Computed values

We ran HSE06 on Au on Si's site next to Se on Si's site in diamond cubic Si [Fd-3m] (net spin 2 μB at charge +1 and 1 μB at charge 0) (remark: the spin is unsure; such energies were too low in their lab check) and found that its vertical transition energy for radiative electron capture, initial charge state +1 is 0.48 eV, its vertical photoionization energy for electron emission from charge state 0 is 0.80 eV, its vertical emission energy for radiative capture of a hole by the defect in charge state 0 is 0.34 eV and its vertical optical transition energy for hole ionization at q = +1 is 0.66 eV.
When dissociation of adsorbed SiH₃Cl into SiH₂Cl* and H* on Si-terminated TaSi₂(101̄2) bearing 7.9 CH₃O per nm² (lateral cell area: 1.53 nm²) is calculated with harmonic transition-state theory on RPBE//rev-vdW-DF2 (remark: the surface itself rearranges; an adsorbed state may be short-lived; it may split as it lands; the layer has a lower arrangement that the search missed; the saddle has no imaginary mode on a rigid slab; the search may have missed a lower arrangement of the layer; may include a further rebuilding of the surface; the saddle is mainly another motion than the bond's breaking; the reactant is unbound in this method, so this means little), the log₁₀ of the forward rate constant k_f (s⁻¹) at 200 °C is 11.1, the log₁₀ of the forward rate constant k_f (s⁻¹) at 300 °C is 11.4 and the log₁₀ of the forward rate constant k_f (s⁻¹) at 400 °C is 11.6.